At the hybrid DFT (HSE06) level, La2S3 in P-3m1 shows a theoretical band gap of 3.2 eV. As measured, La2S3 (phase not stated) has a band gap of 2.8 eV.